First-principles data

compound  symmetry  case  theory  result
CsBaCl₃  Pnma  -  GGA-PBE  D_calc 3.31 g/cm^3; energy relative to the most stable decomposition products 10 meV per atom; cohesive energy of the solid 3.75 eV per atom
Na₂Rh₂F₁₃  P1  -  r2SCAN meta-GGA  V/N 14.7 A^3/atom
MnAuF₆  I4/mmm  -  r2SCAN+U  calculated direct band gap 1.28 eV
KBa₄Sb₃O  I4/mcm  -  r2SCAN+rVV10  V/N 35.9 A^3/atom
ScCu₄In  F4̄3m  -  r2SCAN meta-GGA  formation energy -0.30 eV per atom
CsBiTa₂O₇  Amm2  -  DD-r2SCANH with spin-orbit coupling  calculated energy band gap 5.51 eV
RbCuHgF6  Imma  -  r2SCAN meta-GGA  formation energy -2.02 eV per atom
NbNiSn  P63/mmc  no spin  r2SCAN meta-GGA  bulk elastic modulus 161 GPa
Pt₅CuBe  P4/mmm  -  r2SCAN meta-GGA  formation energy -0.23 eV per atom
ScNi₂Ge₂  I4/mmm  -  r2SCAN meta-GGA  calculated energy band gap 0.00 eV
Y₃Ir₂Pt₂Ga₄  Immm  -  GGA-PBE  cohesive energy of the solid 5.30 eV per atom; density of states at the Fermi level 0.54 per eV per atom
Ag₃B₅O₉  P2₁2₁2₁  -  r2SCAN meta-GGA  calculated direct band gap 2.16 eV